Compound  Symmetry  Case  Functional  Remark  Result
ferroelectric LiNbO3  -  Pt at the Li position  r2SCAN with HSE06 band edges  such peaks were too low in GaN  Eem (radiative h⁺ capture, initial charge -1) 1.99 eV
silicon vacancy close to the interface between a SiO2 overlayer and 4H-SiC(1-100)  -  2.8 Å inside the 4H-SiC as measured from interface 1, site with 4 bonds to C  DFT-HSE06  one site in one model; a metastable level; the defect moves or rebonds away from this site; this method missed its lab check  position of the +1/0 charge transition level relative to the valence-band maximum of 4H-SiC 2.07 eV; +1/0 charge-transition level with respect to the 4H-SiC CBM, positive below it 1.07 eV; defect level (+1/0) above EV of a-SiO2 4.22 eV; separation between the amorphous SiO2 conduction-band edge and the +1/0 trap level, EC − Et 3.25 eV; position of the 0/-1 charge transition level relative to the valence-band maximum of 4H-SiC 1.93 eV; 0/-1 charge-transition level with respect to the 4H-SiC CBM, positive below it 1.21 eV
amorphous Al2O3 on (-201) β-Ga2O3  -  Ga atom (bonded to 1 H at 1.75 Å and 3 O at 1.79 to 1.83 Å; bonded to the added H; 0.5 Å into the β-Ga2O3 from the interface) at an O vacancy with added 2 H (charge +2; 2.4 Å into the β-Ga2O3 from the interface) in a stack  PBEsol ΔSCF on HSE06 geometries  atoms' shifts narrowly missed their lab check; one small model of the interface; the glass has partly ordered  ΔBE of the Ga 2p level relative to the mean β-Ga2O3 line without the defect 0.76 eV; initial-state part of the Ga 2p shift (relative to the mean line inside the β-Ga2O3 without the defect) 1.14 eV; final-state (screening) part of the Ga 2p shift (relative to the mean line inside the β-Ga2O3 without the defect) -0.38 eV
O vacancy near the interface of orthorhombic HfO2(100) on amorphous SiO2  -  1.8 Å on the HfO2 (orthorhombic) side of interface 2, site bonded to 3 hafnium atoms  DFT-HSE06  one site in one model  net spin moment of the cell at charge 0 0.00 μ_B; minimum Hf–Hf distance across the vacancy (q = 0) 3.23 Å
SiH2I2 adsorbed on Si-terminated PtSi(011) (axes b < a < c) with 6.3 I per nm² adsorbed beforehand  -  1.58 nm² surface supercell  rev-vdW-DF2  this method missed its lab check on clean surfaces; the surface itself rearranges  binding energy to the surface (negative if bound) -0.42 eV
α-cristobalite SiO2(101) with 4.9 single silanols per nm²  -  etch step (*NH)2(*O)SiF + HF(g) + HF(g) → (*NH)2SiF2 + *OH + HF(g) (HF breaking the Si-O back bond, with a second HF as the proton's relay; NH in place of two of the site's O neighbours), 1.63 nm² cell  r2SCAN+rVV10  not checked against measurements; a better way to the gas may need less  desorption energy E_des of the volatile product 0.55 eV
Ruddlesden-Popper Ba4Hf3O10  -  (001) film at +2% biaxial strain, space group Cmce  DFT-PBEsol  not checked against measurements; functionals give different space groups  computed E_gap 3.40 eV
the third transition state in the aqueous cleavage of the Si-C bond of Si(OH)2F-CH2SiH3 (a cluster model of SiC or SiCO) by two HF  -  3 further explicit waters, etchant at 1 mol/L, its parts already together, associative path; at this point: Si-C breaks and H transfer  B3LYP-D4/C-PCM  -  internuclear distance of the scissile Si–C bond to the leaving group 2.178 Å; magnitude of the imaginary frequency ν‡ 1366 1/cm
wurtzite GaN  #186  interstitial Mo, charge +3, spin 3/2, about Cs symmetry, nucleus: Ga with 4 N at 1.94 to 1.96 Å, 3.89 Å from the atom with the most spin  PBEsol on HSE06 geometries  the isotropic part lacks core polarization  Fermi contact term for ⁶⁹Ga 19.2 MHz; ⁶⁹Ga anisotropic hyperfine parameter b (A∥ = a + 2b) 1.74 MHz
(100) LiF  -  reaction Li(OiPr)* → Li vacancy + Li(OiPr)(g) at a top Li atom (originally bonded to 5 F), surface unit cell of 1.18 nm²  HSE06-D3(BJ)//r2SCAN+rVV10  not checked against measurements  etch product desorption energy 4.11 eV
aqueous HF + SiF3(Ge(GeH3)3) reaction that gives SiF4 + GeH(GeH3)3  -  1 M undissociated species in pure water, implicit solvent only  ωB97M-V/SMD//B3LYP-D4  checked against only a few measurements; the continuum hydrates HF too weakly  ΔG of reaction (25 °C) -99.6 kJ/mol; ΔrE (electronic) -86.1 kJ/mol
Ag atom inserted into amorphous HfO2  -  mean over the most stable site of each cell  HSE06 on r2SCAN geometries  not checked against measurements; a learned potential made the glass; an electronic state is unsure  transition level (+/−) above Ev 4.00 eV
TaP  #109  free-standing (001) nanofilm (thickness 1.14 nm), thickness: 8 atomic layers, termination: asymmetric (Ta on top), adsorbate: H (ordered, top side only), coverage: 9 atoms/nm²  PBEsol + non-self-consistent spin-orbit coupling on rescaled r2SCAN geometries  -  electronic density of states D(EF) per atom of the conducting material 0.471 states/(eV atom)
indium zinc oxide (amorphous, 1 In per 3 Zn)  -  O atom (bonded to 1 In and 2 Zn; 2.76 Å from the defect) at interstitial H (charge +1; as a hydroxyl; nearest metals Zn at 2.3 Å, Zn at 2.5 Å, In at 2.8 Å, In at 2.8 Å and In at 3.0 Å)  HSE06 on r2SCAN geometries  such values missed their lab check; a learned potential made the glass; includes a lasting rearrangement of the glass  nuclear quadrupole coupling constant C_Q of ¹⁷O 4.52 MHz
attack of aqueous F⁻, accompanied by NH4⁺, on SiGe (modeled by the SiH2(OH)-GeH3 cluster) with rupture of the Si–Ge bond  -  3 additional explicit water molecules, 1 M preassociated etchant, associative pathway  ωB97M-V/SMD//B3LYP-D4  this method missed its lab check  relative electronic energy of the product complex (separated reactants set to zero) -110.3 kJ/mol
Ru2Al3  #139  S diffusing interstitially, direction of maximum diffusivity, lying in (001), in 1 bar H2S + 1 bar H2, extrapolated from the dilute limit ignoring compound formation  PBEsol + harmonic transition-state theory on rescaled r2SCAN geometries and vibrations  not checked against measurements  base-10 logarithm of the permeability in atoms per meter per second at 100 °C -39.5; base-10 logarithm of the permeability in atoms per meter per second at 400 °C -13.4; base-10 logarithm of the permeability in atoms per meter per second at 800 °C -1.1
clean mixed-dimer InP(001)-2×4  -  reaction NH3(g) → NH2* + H* (dissociative adsorption; NH2 goes to the In atom and H to the P atom) at the two atoms of one dimer (bare In and bare P), 2.77 nm² surface cell  RPBE//r2SCAN+rVV10  r2SCAN+rVV10 missed its lab check on barriers  E_act (adsorbed reactants → TS) 1.33 eV; ETS relative to the separated reactants 0.93 eV; energy barrier in the reverse direction 0.72 eV
amorphous In-Ga-Zn oxide (In:Ga:Zn = 2:3:1)  -  In atom (bonded to 5 O; 3.81 Å from the defect) at an O vacancy holding one H (charge +1; as H on metal; the missing O was bonded to 1 In and 2 Ga; nearest metals Ga at 1.8 Å, In at 1.9 Å, Ga at 2.8 Å, Ga at 3.3 Å and Ga at 3.4 Å)  DFT-r2SCAN  such values missed their lab check, which had only other elements; a learned potential made the glass  ¹¹⁵In quadrupolar coupling constant C_Q 201 MHz; quadrupole asymmetry parameter η 0.40
Rh(EtCp)(chd) adsorbed on Rh(211) precovered with 1.1 (EtCp) per nm²  -  1.78 nm² cell, chd: 1,3-cyclohexadiene  rev-vdW-DF2  an adsorbate's ring lies on the surface, and has nearly left its metal  shortest adsorbate-surface Rh-Rh bond length 2.68 Å; closest C(ads)–Rh(surf) contact 2.15 Å; closest H(ads)–Rh(surf) contact 1.99 Å; d_max(C-C) within the adsorbate 1.54 Å; maximum Rh-C bond length within the adsorbate 2.39 Å
interface model of orthorhombic Hf0.5Zr0.5O2(100) on a-SiO2  -  interstitial H (charge +1; 1.0 Å into the amorphous SiO2 from the interface; nearest its centre are H at 0.0 Å, O at 1.0 Å and O at 2.1 Å) in a stack  PBEsol on HSE06 geometries  atoms' shifts narrowly missed their lab check; one small model of the interface; the alloy is an ordered stand-in  defect-induced initial-state O 1s CLS of a single atom at 1.0 Å from the centre of the defect 0.88 eV; defect-induced initial-state O 1s CLS of a single atom at 2.1 Å from the centre of the defect 0.25 eV; defect-induced initial-state Si 2p CLS of a single atom at 2.5 Å from the centre of the defect 0.44 eV; defect-induced initial-state O 1s CLS of a single atom at 2.7 Å from the centre of the defect 0.46 eV; defect-induced initial-state O 1s CLS of a single atom at 2.8 Å from the centre of the defect 0.21 eV; defect-induced initial-state Zr 3d CLS of a single atom at 2.9 Å from the centre of the defect 0.27 eV
bare β-Ga2O3(010)  -  Cl atom (bonded to 2 Ga of the surface) of reacted BCl3 (split into BCl2 (on Ga and O) and Cl (on Ga)), coverage 0.73 per nm²  PBEsol ΔSCF on r2SCAN+rVV10 geometries  not checked against measurements; the surface is metastable, as it has a lower form; other products may be lower  Cl 2p3/2 binding energy minus that of Cl bonded to B in gaseous BCl3 -1.68 eV
gaseous SnFCl  -  name: chlorofluorotin  binary-encounter-Bethe (BEB) theory on G0W0 levels//ωB97X-D3(BJ)  not checked against measurements  electron-impact total ionization cross section (TICS) at 12 eV 0.206 Å²; electron-impact total ionization cross section (TICS) at 15 eV 1.31 Å²; electron-impact total ionization cross section (TICS) at 20 eV 3.31 Å²; electron-impact total ionization cross section (TICS) at 30 eV 5.94 Å²; electron-impact total ionization cross section (TICS) at 50 eV 7.97 Å²; electron-impact total ionization cross section (TICS) at 70 eV 8.36 Å²
bare Co(0001)  -  ordered monolayer of the phosphonic acid C12H11O3P (R-PO(OH)2 → RPO3H* + ½ H2, R = biphenyl-4-yl), 3.17 molecules per nm², 1 per cell  rev-vdW-DF2  not checked against measurements  per-molecule reaction energy ΔEr (from the uncoated surface and gaseous reactant, ΔEr < 0 favorable) -2.36 eV; ΔE_rxn per unit area (vs uncoated surface + gas, negative if exothermic) -7.5 eV/nm²; substrate workfunction (WF) before SAM deposition 5.23 eV
MoSi2  I4/mmm  Mg migration by the vacancy mechanism, on Si's site, paired with a vacancy of Si  optB86b-vdW on r2SCAN geometries  not checked against measurements; may not be converged with the cell's size  binding energy of the solute–vacancy pair (positive values mean binding) -0.17 eV
lone Zn adatom on Mo(110) with 0.5 ML of O preadsorbed at threefold hollows in a (2×1) pattern  -  without surface reaction  RPBE  the same calculation in r2SCAN+rVV10 missed its lab check  energy released on adsorbing a free atom from vacuum (positive if exothermic) 0.35 eV
third transition state for cleavage of the Zr–O bond in the ZrO2 cluster model Zr(OH)3-OZr(OH)3 by HF2⁻ in aqueous solution  -  6 further explicit waters, etchant at 1 mol/L, a path on which the metal first binds the new group; at this point: Zr-O forms and Zr-O breaks  B3LYP-D4/C-PCM  -  internuclear distance of the scissile Zr–O bond to the leaving group 3.041 Å; magnitude of the imaginary frequency ν‡ 76 1/cm; incipient Zr–O bond length 2.307 Å; attack angle relative to the bond to the leaving group 54 °
reaction CH3* → CH2* + H* on Ni-terminated δ-Ni2Si(100) (axes b < a < c) precovered with 7.6 CH3 per nm²  -  1.05 nm² surface supercell  harmonic transition-state theory on rev-vdW-DF2  this method missed its lab check on clean surfaces' barriers; the layer rearranges into a higher form than its reference, and a lower one may exist; the search may have missed a lower arrangement of the layer  log10 kf(200 °C) in s⁻¹ 7.8; log10 kf(300 °C) in s⁻¹ 8.7; log10 kf(400 °C) in s⁻¹ 9.3; log10 of the reverse reaction rate per site in s⁻¹ at unit coverages and 300 °C 10.3
ordered Ga0.5Al0.5Sb  #115  Si at the Ga position, ordered alloy  r2SCAN+rVV10 with HSE06 band edges + a hydrogenic model with r2SCAN's band mass  spin-orbit coupling matters here, and is left out; this method missed its lab check  donor level (+/0) above Ev 1.08 eV; donor ionization energy (+/0) 0.01 eV
Al3Sc  Pm-3m  Bi on Al's site  PBEsol on r2SCAN geometries  not checked against measurements  heat of solution of bismuth (references: bulk Bi and bulk Al) 1.53 eV
perovskite-phase GdScO3  -  (111)-oriented film under -2% biaxial strain, space group P21/c, pseudocubic setting with a ≤ b ≤ c  PBEsol on r2SCAN+rVV10 geometries  this method missed its lab check  a-axis high-frequency permittivity ε∞ 4.67; clamped-ion permittivity along the b axis 4.95; optical dielectric constant along the c axis 4.95
an extra Zn atom in amorphous Nb2O5  -  charge +2, Fermi level at mid-gap, mean over cells' lowest sites  DD-PBE0 on r2SCAN geometries  not checked against measurements; a learned potential made the glass  incorporation energy relative to an isolated Zn atom -3.95 eV
(2×1)-reconstructed Si(001) with all other surface sites left bare  -  band of the twist of SiH2 bonded to Ge and Si (one mode per cell) at the reacting site before the step SiH2* → SiH* + H* (bridging neighbouring atoms of two dimers in one row (Si and Ge)), 2.4 nm² supercell  rev-vdW-DF2  not checked against measurements  integrated IR absorption intensity per cell, polarised along the surface normal 0.1 km/mol